{"formula": "Li₃TaTe₄", "sg": "P4̄3m, cubic", "xc": "r2SCAN+rVV10", "density [g/cm³]": 4.27, "energy above competing phases [meV/atom]": 91, "cohesive energy [eV/atom]": 3.64}
{"formula": "Ca2FeTaO6", "sg": "P21/c", "xc": "r2SCAN+U", "volume [Å³ per atom]": 11.7}
{"formula": "NiFe₂(PO₄)₂", "sg": "P2₁/c, monoclinic", "xc": "r2SCAN+U", "bulk modulus [GPa]": 101}
{"formula": "TlInTeSe₄", "sg": "I4̄, tetragonal", "xc": "r2SCAN+rVV10", "shear modulus [GPa]": 16, "Young's modulus [GPa]": 40}